Simulation summary

Crystal  Method  Remark  Result
protonolysis reaction Co(CH2CHCH2)(CO)3 + HN(CH3)2 → Co(N(CH3)2)(CO)3 + CH3CHCH2 in the gas phase  transition-state theory with Eckart tunneling on PW6B95-D3(BJ)//ωB97X-D3(BJ)  the same calculation in ωB97M-V missed its lab check on rates; needs a change of spin, so may be far slower  log10 of the rate constant in cm³ molecule⁻¹ s⁻¹ (100 °C, triplet path, high-pressure limit) -30.0; log10 of the rate constant in cm³ molecule⁻¹ s⁻¹ (200 °C, triplet path, high-pressure limit) -26.6; log10 of the rate constant in cm³ molecule⁻¹ s⁻¹ (300 °C, triplet path, high-pressure limit) -24.2; log10 of the rate constant in cm³ molecule⁻¹ s⁻¹ (400 °C, triplet path, high-pressure limit) -22.4
Zn(C2H4)(C2H5) + CH4 abstraction channel of the gas-phase Zn(C2H5)2 + CH3 reaction  transition-state theory with Eckart tunneling on PBE0-D3(BJ)//ωB97X-D3(BJ)  -  log10 of the rate constant in cm³ molecule⁻¹ s⁻¹ (100 °C, high-pressure limit) -15.8; log10 of the rate constant in cm³ molecule⁻¹ s⁻¹ (200 °C, high-pressure limit) -15.3; log10 of the rate constant in cm³ molecule⁻¹ s⁻¹ (300 °C, high-pressure limit) -14.9; log10 of the rate constant in cm³ molecule⁻¹ s⁻¹ (400 °C, high-pressure limit) -14.5